r2SCAN meta-GGA gives Sc₅ZrZn₆ [Cmmm] a site moments (Zr) of 0.41 μB.
r2SCAN+U gives NaNiRuF₆ [C2/m] a site moments (Ru) of 0.64 μB.
r2SCAN meta-GGA gives CeGd4N5 [I4/m] a site moments (Ce) of 0.41 μB and a site moments (Gd) of 6.94 μB.
r2SCAN meta-GGA gives Ag₃PdF₈ [R-3m] a site moments (Ag) of 0.22 μB.
r2SCAN+U gives KNpVBr6 [P-31c] a site moments (Np) of 3.78 μB and a site moments (V) of 2.61 μB.
r2SCAN meta-GGA gives Mn2MoGa [P4/mmm] a site moments (Mn) of 3.41 μB, a site moments (Mo) of -0.95 μB and a site moments (Ga) of -0.12 μB.
r2SCAN+rVV10 gives CuMnSn₂Te₅ [Cmc2₁] a site moments (Cu) of -0.06 μB and a site moments (Mn) of 3.84 μB.
r2SCAN meta-GGA predicts that V₆Cr₅Fe [Immm] has a site moments (Fe) of 1.89 μB.
r2SCAN meta-GGA predicts that CuMn2Se2S2 [F-43m] has a site moments (Mn) of 3.61 μB, a site moments (Se) of -0.15 μB and a site moments (S) of -0.07 μB.
r2SCAN meta-GGA gives HfFeCo₄ [F-43m] a site moments (Hf) of -0.35 μB, a site moments (Fe) of 3.12 μB and a site moments (Co) of 1.72 μB.
r2SCAN meta-GGA gives CoPd₂ [Immm] a site moments (Co) of 2.28 μB and a site moments (Pd) of 0.30 μB.
r2SCAN meta-GGA gives Ti₂Co₆C [Fm-3m] a site moments (Ti) of -0.34 μB, a site moments (Co) of 0.55 μB and a site moments (C) of -0.04 μB.
r2SCAN+U predicts that Ba2NpAmO6 [C2/m] has a site moments (Np) of 1.99 μB and a site moments (Am) of 5.21 μB.
r2SCAN meta-GGA predicts that Y10RuZn3 [P63/mmc] has a site moments (Ru) of -0.06 μB.
r2SCAN+U+rVV10 gives Rb₂VBr₆ [Immm] a site moments (V) of 1.08 μB.
r2SCAN meta-GGA gives Fe₃NiRh₁₂ [P4/mmm] a site moments (Ni) of 1.01 μB.
r2SCAN meta-GGA gives BaCa₂LaCo [P4/mmm] a site moments (Ba) of 0.10 μB.
r2SCAN meta-GGA predicts that NaAu₂O₄ [I4₁/a] has a site moments (Au) of 0.12 μB and a site moments (O) of 0.17 μB.
r2SCAN+U predicts that Pu3F8 [Pm-3m] has a site moments (Pu) of 4.75 μB.
r2SCAN meta-GGA gives zeta-FeZn₁₃ a site moments (Fe) of 1.97 μB.
r2SCAN meta-GGA gives Ti₅CrRu₄ [P4/mmm] a site moments (Cr) of 2.01 μB.
r2SCAN meta-GGA gives MgIn(BO3)2 [R-3] a site moments (O) of 0.11 μB.
r2SCAN+U gives CrTaO₅ [Pnma] a site moments (Cr) of 0.79 μB.
r2SCAN meta-GGA gives CaScIrO₆ [P-31c] a site moments (Ir) of 0.79 μB and a site moments (O) of 0.12 μB.
r2SCAN meta-GGA predicts that V₃PtBe₈ [P3m1] has a site moments (Pt) of 0.04 μB.
r2SCAN meta-GGA gives HfNi₄Pt [F-43m] a site moments (Hf) of -0.08 μB, a site moments (Ni) of 0.36 μB and a site moments (Pt) of 0.11 μB.
r2SCAN+U predicts that Na₂UO₃ [C2/m] has a site moments (U) of 1.68 μB.
In experiments on Fe0.6Ni0.4 (alloy, Fm-3m), the ordered moment is 0.83 μB (polycrystal, for Ni, 298 K, disordered, neutron scattering). r2SCAN meta-GGA predicts that Fe₃Ni₂ [Pmna] has a site moments (Ni) of 0.83 μB.
r2SCAN+U gives NaLi₂MnO₄ [Pmn2₁] a site moments (Mn) of 1.58 μB.
r2SCAN+rVV10 predicts that Cu₃BrCl₃ [P6₃/m] has a site moments (Cu) of 0.10 μB.
r2SCAN+U gives MnV₅(PO₄)₆ [P1] a site moments (Mn) of 4.06 μB.
r2SCAN meta-GGA predicts that Pu₂Ti₂O₅Se₂ [I4/mmm] has a site moments (Pu) of 4.35 μB, a site moments (Ti) of 0.13 μB and a site moments (Se) of -0.08 μB.